Crystal & Case & Method & Remark & Result \\
\hline
monoclinic zirconium oxide & oxygen-site carbon, charge -2, on the O site with 4 Zr at 2.15 to 2.27 Å, atom: O with 3 Zr at 2.01 to 2.19 Å, 2.6 Å from the defect & PBEsol ΔSCF on r2SCAN geometries & such values missed their lab check & ΔE_B(O 1s) relative to the same site in the perfect lattice -0.60 eV; ΔE_B(O 1s) relative to the perfect-crystal O site average -0.82 eV \\
Al0.25Ga0.75N(0001)–Al2O3 interface structure & O atom (bonded to 2 Al at 1.71 to 1.72 Å with an angle of 137°; 5.1 Å from the defect's centre; 1.5 Å into the amorphous Al2O3 from the interface at the N face (000-1) of Al0.25Ga0.75N) at an O vacancy (charge 0; 1.1 Å into the amorphous Al2O3 from the interface at the N face (000-1) of Al0.25Ga0.75N) in a stack & r2SCAN ΔSCF on HSE06 geometries & atoms' shifts narrowly missed their lab check; one small model of the interface; the glass has partly ordered; atoms move off their sites & O 1s binding energy shift relative to the average inside the defect-free amorphous Al2O3 -1.25 eV \\
bare monoclinic HfO2(-111) & O atom (bonded to N, and to Hf of the surface) of intact adsorbed N2O, coverage 0.76 per nm² & PBEsol ΔSCF on r2SCAN+rVV10 geometries & not checked against measurements; less sure, as electrons probably drifted into a level that the hole pulls down & E_B(O 1s) − E_B(O 1s, O bonded to N in N2O gas) -0.77 eV \\
B4 zinc monoxide & zinc-site indium, charge +1, atom: O with 3 Zn at 2.00 to 2.02 Å and 1 In at 2.06 Å, 2.1 Å from the defect & PBEsol ΔSCF on r2SCAN geometries & such values missed their lab check & O 1s core-level shift relative to the perfect crystal 0.72 eV \\
a-InGaZnO4 & O atom (neighbours Zn at 1.93 Å (which has 4 O), Zn at 1.97 Å (4 O), Zn at 2.10 Å (4 O), In at 2.10 Å (5 O); 2.32 Å from the defect) at an O vacancy holding one H (charge -1; as H on metal; the missing O was bonded to 1 Ga and 3 Zn; nearest metals Zn at 1.8 Å, Zn at 1.9 Å, Zn at 2.0 Å, Ga at 3.0 Å and In at 3.3 Å) & HSE06 ΔSCF on r2SCAN geometries & not checked against measurements; a learned potential made the glass; it may ionize in a larger cell; metals trap two of the electrons, and in HSE06 such forms are almost never as stable as charge +1; without the cell's charged background, about 0.2 eV higher per unit of positive charge & O 1s chemical shift in binding energy, referenced to the average of all O sites in the defect-free film -0.88 eV \\
amorphous In-Ga-Zn oxide (In:Ga:Zn = 2:1:1) & O atom (neighbours Ga at 1.83 Å (which has 4 O), Zn at 2.05 Å (4 O), In at 2.10 Å (6 O), Ga at 2.25 Å (5 O)), defect-free, quenched sample 6 & HSE06 ΔSCF on r2SCAN geometries & not checked against measurements; a learned potential made the glass & O 1s chemical shift in binding energy, referenced to the average of all O sites in the defect-free film 0.00 eV \\
clean Ir(111) & O atom (in O2; bonded to O, and to 2 Ir of the surface) of reacted O3 (split into O2 (on Ir) and O (on Ir)), at a coverage of 0.98/nm² & r2SCAN ΔSCF on r2SCAN+rVV10 geometries & not checked against measurements; other products may be lower & core-level O 1s binding-energy shift (relative to O bonded to 2 O in gaseous O3, after adding the adsorbate-free surface's work function) -10.49 eV; initial-state part of the O 1s shift (relative to O bonded to 2 O in gaseous O3, after adding the adsorbate-free surface's work function) -4.73 eV; final-state (screening) part of the O 1s shift (relative to O bonded to 2 O in gaseous O3, after adding the adsorbate-free surface's work function) -5.76 eV \\
(101) face of alpha-cristobalite SiO2 carrying 4.9 hydroxyls per square nanometre as single silanols & O atom (in ClH2OSi; bonded to H and Si; accepting an H bond from O, donating an H bond to O) of the adsorbed product of the step O-SiHCl2* + H2O → O-SiHCl(OH)* + HCl (earlier: SiHCl3 binds at O-H and loses Cl as HCl), at a coverage of 0.61/nm² & r2SCAN ΔSCF on r2SCAN+rVV10 geometries & not checked against measurements; the product may have lower forms & ΔE_B(O 1s) relative to O bound to 2 H in H2O(g) -1.44 eV; O 1s XPS shift due to initial-state effects, relative to O with 2 bonded H neighbors in H2O vapor 0.71 eV; screening contribution to the O 1s binding energy shift with respect to O bound to 2 H atoms in gaseous H2O -2.15 eV \\
MIM structure with a monoclinic HfO2(001) dielectric and TiN(111) electrodes & O atom (bonded to 3 Hf at 2.03 to 2.57 Å and 1 Ti at 2.16 Å; 2.4 Å into the monoclinic HfO2(001) from the electrode's outer plane) in a stack & PBEsol ΔSCF on r2SCAN geometries & atoms' shifts narrowly missed their lab check; one small model of the interface; the shift's zero is unsure by a few tenths of an eV & O 1s BE shift (reference: mean peak position in monoclinic HfO2(001), 3–5.5 Å from the metal) -0.57 eV; oxygen 1s chemical shift excluding final-state screening, referred to the average photoemission line in monoclinic-phase HfO2(001) between 3 and 5.5 Å from the metal -0.23 eV; O 1s core-level shift (CLS), final-state part only, relative to the mean BE 3–5.5 Å from the metal in the monoclinic HfO2(001) layer -0.34 eV \\
clean, distorted cubic TaN(100) surface & O atom (in OH; bonded to H, and to Ta of the surface) of reacted acetic acid (split into C2H3O (on Ta) and OH (on Ta)), at a coverage of 0.65/nm² & r2SCAN ΔSCF on r2SCAN+rVV10 geometries & not checked against measurements; the thin slab distorts; the surface is metastable, as it has a lower form; the slab is probably too thin, so it may be 0.4 eV off; other products may be lower & XPS chemical shift of O 1s vs. O bonded to H and C in the free AcOH molecule, corrected by adding the adsorbate-free surface's work function -5.45 eV; initial-state part of the O 1s shift (relative to O bonded to H and C in gaseous AcOH, after adding the adsorbate-free surface's work function) -2.03 eV; final-state (screening) part of the O 1s shift (relative to O bonded to H and C in gaseous AcOH, after adding the adsorbate-free surface's work function) -3.42 eV \\
a-InGaZnO (In:Ga:Zn = 1:1:4) & O atom (neighbours Ga at 1.82 Å (which has 4 O), Zn at 1.94 Å (4 O), Zn at 2.08 Å (5 O)), melt-quench model no. 1, without defects & HSE06 ΔSCF on r2SCAN geometries & not checked against measurements; a learned potential made the glass & O 1s chemical shift in binding energy, referenced to the average of all O sites in the defect-free film -0.19 eV \\
a-Al2O3 on a-InGaZnO4 & O atom (bonded to 3 Al at 1.79 to 1.82 Å; 4.4 Å from the defect's centre; 0.8 Å into the amorphous Al2O3 from the interface) at an O vacancy (charge 0; 5.1 Å into the amorphous Al2O3 from the interface) in a stack & HSE06 ΔSCF & atoms' shifts narrowly missed their lab check; one small model of the interface & O 1s core-level shift relative to the same atom in the defect-free structure -0.15 eV \\